Mg2Fe3As (R-3m) by r²SCAN -> Bader partial charge averaged over Mg sites 1.57 e, Bader partial charge averaged over Fe sites -0.61 e, Bader partial charge averaged over As sites -1.31 e
La7PS5 (Cmcm) by r2SCAN+rVV10 -> Bader partial charge averaged over La sites 1.39 e, Bader partial charge averaged over P sites -1.94 e, Bader partial charge averaged over S sites -1.56 e
RbAgO (I4/mmm) by r²SCAN -> Bader partial charge averaged over Rb sites 0.82 e, Bader partial charge averaged over Ag sites 0.33 e, Bader partial charge averaged over O sites -1.15 e
MnV2Se4 (manganese vanadium selenide) (#12) by r²SCAN -> Bader partial charge averaged over Mn sites 1.17 e, Bader partial charge averaged over V sites 1.36 e, Bader partial charge averaged over Se sites -0.97 e